DFT results

crystal	symmetry	system	measured	method	remark	result
Ag6 Pd2 Ru1	Immm, orthorhombic	lattice fixed to that of RuPd2Pt6	-	GAM	-	spin polarization near E_F -59.88 %
Cu5 Fe1 V2	P-4m2, tetragonal	-	-	DFT-LDA	-	spin polarization near E_F 5.83 %; highest spin magnetic moment among all atomic sites 1.129 Bohr magnetons
CuCrO4	Cmcm	+0.8% uniaxial strain along [100]	-	r²SCAN	-	spin polarization near E_F -94.82 %; highest spin magnetic moment among all atomic sites 0.653 Bohr magnetons; strain energy 0.294 meV per atom; uniaxial stress (tension positive) 1.163 GPa
Co4Mg3Ge	P4/mmm	at 10 GPa	-	GGA-PBEsol	-	spin polarization near E_F -48.65 %
Cu2 Fe3 Ho1	P6/mmm, hexagonal	-	-	GGA-PBEsol	-	spin polarization near E_F -70.20 %; highest spin magnetic moment among all atomic sites 3.608 Bohr magnetons
CrS (chromium(II) sulfide)	P63/mmc, hexagonal	-	CrS (monoclinic, C2/c): ordered moment 3.4 μB (for Cr, neutron diffraction)	HSE	not the ground state	spin polarization near E_F 20.36 %; highest spin magnetic moment among all atomic sites 3.221 Bohr magnetons
Fe6 Ge4 Si1 Sn1	P6/mmm, hexagonal	-	-	r²SCAN	-	spin polarization near E_F -13.26 %; highest spin magnetic moment among all atomic sites 2.174 Bohr magnetons
Nb3TaCo4	P4/mmm	-	-	r²SCAN	doubtful	spin polarization near E_F 25.15 %